Simulation summary

compound & space group & case & functional & remark & result \\
\hline
the gas-phase reaction MoO(OiPr)4 → Mo(O)H(OiPr)3 + Me2CO & - & - & ωB97M-V & not checked against measurements & activation enthalpy at 298 K (one step) 160.7 kJ/mol; Gibbs energy of activation at 298 K and 1 bar (one step) 162 kJ/mol; Gibbs energy of activation at 500 K and 1 bar (one step) 161 kJ/mol; Gibbs energy of activation at 700 K and 1 bar (one step) 160 kJ/mol; activation entropy at 298 K and 1 bar (one step) -3 J/(mol K) \\
the reaction SiI3OC(CH3)(CHC(CH3)(O))* → SiI2OC(CH3)(CHC(CH3)(O))* + I* on Ru/Si-terminated CsCl-type RuSi(110) & - & - & RPBE//rev-vdW-DF2 & a lower, chelated state may have been missed; it probably has a faster way to split; the reactant is unbound in this method, so this means little & activation barrier from the adsorbed reactant 0.19 eV \\
*N2H4 + *I → *NH2NH + *HI on Mo(321) & - & - & rev-vdW-DF2 & this method missed its lab check & activation barrier from the separately adsorbed reactants 1.77 eV \\
rhombohedral LiNbO3 (lithium niobate) & R3c & LiNbO3 structure, sheared on the (0001) plane in the [1-100] direction, all other stresses zero & r²SCAN & this method missed its lab check & ideal shear strength (first peak of the true stress) 6.30 GPa; ratio of the ideal strength to the shear modulus 0.107 \\
otherwise H-saturated Si(001)(2×1) containing SB steps without rebonding & - & reaction PH3(g) → PH2* + H* (dissociative adsorption) at two neighbouring atoms of a step's edge (bare Si and bare Si), surface supercell of 4.73 nm² & rev-vdW-DF2//r²SCAN+rVV10 & r2SCAN+rVV10 missed its lab check on barriers; a spin crossing wasn't calculated & activation barrier (from the adsorbed state) 0.10 eV; transition-state energy (relative to the separated reactants) -0.90 eV; reverse barrier 1.53 eV \\
cubic Y2O3 & Ia-3 & vacancy of O, charge -1, spin 1/2, about C1 symmetry, nucleus: Y with 5 O at 2.23 to 2.33 Å, 3.55 Å from the atom with the most spin & PBEsol on HSE06 geometries & hardly checked against measurements for such a metal; the orbital term is left out, and may be large; the isotropic part lacks core polarization & isotropic ⁸⁹Y hyperfine coupling a 7.42 MHz; axial ⁸⁹Y hyperfine coupling b (A∥ = a + 2b) 0.90 MHz \\
reactant complex of the gas-phase abstraction Ni(acac)2 + OH → Ni(CH3C(O)CHC(CH2)O)(acac) + H2O & - & quartet; acac: acetylacetonate & ωB97X-D3(BJ) & - & Ni-O distance (additional bond between the two reactants) 1.78 Å; Ni-O Mayer bond order (additional bond between the two reactants) 1.10; total Hirshfeld charge on the first reactant's atoms 0.17 e; net spin population on the first reactant's atoms 2.56 \\
substitutional chlorine impurity (Cl_O) in amorphous In-Ga-Zn-O of composition In:Ga:Zn = 5:1:6 & - & - & r²SCAN & a learned potential made the glass; not checked against measurements & standard deviation over sites of the reaction energy of filling the O vacancy (from ½Cl2, charge 0 when empty and +1 when filled, Fermi level at the conduction band minimum) 0.49 eV; standard deviation over sites of the reaction energy of filling the O vacancy (from ½Cl2, charge +2 when empty and +1 when filled, Fermi level at the conduction band minimum) 0.25 eV \\